DFT results

At the EAM (force field) level, Co1 Fe1 Ni10 Pd4 [C2/m, no. 12] (under uniaxial strain of +1% in the [010] direction, other dimensions fixed) shows an energy relative to the unstrained structure of 0.860 meV per atom and a σ<sub>uniaxial</sub> (tensile > 0) of 2.213 GPa.
According to vdW-DF3-opt1, Ga2 Re1 Ti2 [P4/mbm, no. 127] has a V/N of 14.9 A^3/atom.